Computed values

Ge-Si bond breaking by HF₂⁻(aq) in SiGe modeled as a GeH(OH)₂-SiH₃ cluster, 3 extra explicit H2O, [etchant] = 1 M, direct route, no adduct
functional: LC-ωPBE-D3(BJ)/SMD//B3LYP-D4
remark: this method missed its lab check
Gibbs free energy of the reactant complex relative to the separated reactants at 25 °C: 22.7 kJ mol⁻¹
Gibbs energy of the first transition state relative to the separated reactants (Ge-F forms, Ge-Si breaks and 2 H transfers, 25 °C): 162.6 kJ/mol
G_rel of the intermediate after bond scission and attachment of a new group to the center (25 °C, reference: separated reactants): 148.8 kJ mol⁻¹
Gibbs free energy of TS2 (3 H transfers) relative to the separated reactants at 25 °C: 146.6 kJ mol⁻¹
ΔG of the product complex vs. separated reactants (25 °C): -16.1 kJ mol⁻¹

aqueous [WOF5]⁻, octahedral, singlet
functional: ωB97M-V/SMD//B3LYP-D4 with no outer waters
IAO-derived charge on the tungsten atom: 2.35 e
⟨q_IAO⟩ of the F ligands: -0.55 e
IAO partial charge on the oxo oxygen: -0.62 e

Si-Ge bond breaking by H2O in the water-solvated SiH(OH)₂-GeH₃ cluster model of SiGe, 3 additional explicit water molecules, pure water, associative mechanism
functional: ωB97M-V/SMD//B3LYP-D4
remark: this method missed its lab check
electronic energy of the pre-reaction complex with respect to the separated reactants: -41.4 kJ mol⁻¹
ΔE‡_el (separated reactants → TS1, Si-O bond formation): 2.9 kJ mol⁻¹
ΔE_elec of the first intermediate (adduct) vs. separated reactants: 1.7 kJ mol⁻¹
second-step (Si–Ge bond scission) transition-state electronic energy relative to the reactants at infinite separation: 44.1 kJ mol⁻¹
relative electronic energy of the second intermediate (bond cleaved, new group at the center, separated reactants set to zero): 21.4 kJ mol⁻¹
electronic energy of TS3 (H transfer) relative to the separated reactants: 24.0 kJ mol⁻¹

fluorinated bixbyite Y2O3(111), with 3.1 F per nm², top Y atom (originally bonded to 3 O and 3 F) carrying 3 acac (the surface has 3 F fewer), 1.94 nm² cell
functional: r2SCAN+rVV10
remark: a state may be metastable
net Bader charge on the Y atom: 2.19 e
sum of the Bader charges of the ligands: -2.51 e
Δz(Y), outward positive: 0.13 Å
shortest surface bond of the Y atom: 2.14 Å
number of surface bonds retained by the Y atom: 3

β-Si3N4(0001) with 6.0 OH and 6.0 NH per nm², ordered monolayer of the silanetriol C10H7F17O3Si (O-H* + R-Si(OH)3 → O-Si(OH)2R* + H2O, R = 1H,1H,2H,2H-perfluorodecyl), 2 molecules per nm², 1 per cell
functional: BEEF-vdW on rev-vdW-DF2 geometries
remark: not checked against measurements; the silanes aren't cross-linked
reaction energy per molecule relative to the uncoated surface and gas-phase molecules (negative = favorable): -1.31 eV

gaseous NbI2
functional: r2SCAN-D4//PBE0-D3(BJ)
energy of the BS doublet above the quartet: 49.7 kJ mol⁻¹

CaPdAl [Pbcm, no. 57], r2SCAN-optimized geometry with lattice parameters c < a < b
functional: LAK
ballistic conductance per unit area across the (111) plane: 0.335 ×10¹⁵ S/m²

O interstitial in amorphous In-Zn-O (In:Zn = 5:1), site whose q = 0 optimized structure is a peroxide, cation distances 2.26 and 2.33 Å (both In) for one O, 2.06 Å (Zn), 2.29 Å (In) and 2.36 Å (In) for the other
functional: HSE06
remark: a learned potential made the glass; not checked against measurements, and a related check on crystals missed; a single hole may be bound too weakly; one site in one model
(0/-) defect level below the bottom of the conduction band: 0.05 eV
(-/2-) defect level below the bottom of the conduction band: 0.74 eV
acceptor ionization energy (0/-): 1.71 eV
(-/2-) defect level above the top of the valence band: 1.02 eV

C15 Laves phase BaPt₂, crystal structure from r2SCAN
functional: HSE06 + Boltzmann transport with a constant mean free path
remark: not checked against measurements
orbital contribution to the transverse MR ratio (3-axis avg., B·λ = 100 T·nm): 2.6 %
orbital contribution to the transverse MR ratio (3-axis avg., B·λ = 1000 T·nm): 130 %
longitudinal orbital magnetoresistance Δρ/ρ at Bℓ = 100 T nm, averaged over three axes: 1.2 %
longitudinal orbital magnetoresistance Δρ/ρ at Bℓ = 1000 T nm, averaged over three axes: 33 %

SiHCl₃* dissociation to SiCl₃* + H* at the (110) surface of molybdenum
functional: rev-vdW-DF2
remark: this method missed its lab check; it probably has a faster way to split; the saddle is mainly another motion than the bond's breaking
forward activation barrier from the adsorbed reactant: 0.14 eV
transition-state energy referenced to the vapour-phase reactant: -0.48 eV

single Ir atom adsorbed on clean InAs(110)
functional: r2SCAN+rVV10
remark: this method missed its lab check on barriers; the adatom is metastable, as it's lower once it enters or rearranges the surface; it may sink or react before it hops; it lies within the top layers, so is no ordinary adatom; probably depends on the cell's size
activation energy for adatom hopping along the easiest direction: 0.593 eV

alpha-MoSi2 [I4/mmm], Rh on Mo's site
functional: GGA-PBEsol
remark: not checked against measurements
lowest principal value of the force dipole tensor (positive when it dilates the crystal): -3.4 eV
middle principal value of the elastic dipole tensor Pij (positive = expands the crystal): 0.6 eV
highest principal component of the elastic dipole tensor, P_max (positive for expansion of the host): 0.6 eV

interstitial H near the interface of nitrided SiO2 on 4H-SiC(11-20), 5.3 Å into the 4H-SiC from interface 2, bonded to 1 C + 1 Si at charge +1, bonded to 4 Si at charge -1, Fermi level at the VBM of 4H-SiC, against H2 molecules
functional: HSE06
remark: one site in one model; its depth differs with its charge; not checked against measurements
ΔHf (q = -1): 4.22 eV

clean (010) face of orthorhombic NiSi (Pnma, shortest axis b), surface Si atom (bonded to 4 Ni and Si, and to Si of the adsorbate; 0.2 Å above the adsorbate-free surface's top heavy atom) beside reacted SiMe3Cl (split into C3H9Si (on Si) and Cl (on Si)), coverage 0.89 × 10¹⁴ cm⁻²
functional: r2SCAN on r2SCAN+rVV10 geometries
remark: the thin slab distorts; the surface is metastable, as it has a lower form; other products may be lower
ground-state q_Bader(Si): 0.05 e
Bader atomic charge q(Si) in the core-hole final state, hole charge counted: -0.84 e

C₂H₅* dissociation to CH₃CH* + H* at the (211) surface of iridium
functional: RPBE//rev-vdW-DF2
forward activation barrier from the adsorbed reactant: 0.12 eV

α-In2Se3-type monolayer of Ga2Se3 at the transition state of uniform reversal with its dipole opposite to the polar form's, the polar form is taken with its fourfold metal below and sixfold above, in an applied vertical field D/ε0, positive upward, atoms held fixed
functional: GGA-PBEsol
remark: not checked against measurements
E − E_polar at -2 V/nm: 99.72 meV per 5-atom cell
E − E_polar at -1 V/nm: 90.72 meV per 5-atom cell
E − E_polar at -0.4 V/nm: 85.30 meV per 5-atom cell
E − E_polar at 0 V/nm: 81.69 meV per 5-atom cell
E − E_polar at 0.4 V/nm: 78.06 meV per 5-atom cell
E − E_polar at 1 V/nm: 72.62 meV per 5-atom cell